formula; symmetry; system; method; remark; result
Ca2Co2BSi; Immm; biaxially strained by -1% in the (100) plane; DFT (PBEsol); without LO-TO splitting; highest zone-center phonon 844 cm-1
RbIrS2; R-3m; -; DFT (PBEsol); -; "lowest optical phonon at the zone centre (negative if imaginary) 79.30 cm⁻¹; mean lattice thermal conductivity at 300 K 11.12 W/(m K); lattice thermal conductivity across the c axis at 300 K 14.97 W/(m K); lattice thermal conductivity along the c axis at 300 K 3.429 W/(m K); mean lattice thermal conductivity at 300 K with a single isotope of each element 11.38 W/(m K)"
SrAuSi; P63/mmc; -; DFT (PBEsol); -; "density of states within about 0.2 eV of the Fermi level 0.689 states/eV per atom; shear modulus (Hill average) 32.98 GPa; Young's modulus (Hill average) 85.35 GPa; elastic constant C11 141.1 GPa; elastic constant C12 72.30 GPa; elastic constant C13 37.43 GPa"
ScAlGe; P-62m; -; DFT (LDA); -; computed band gap 0.0 eV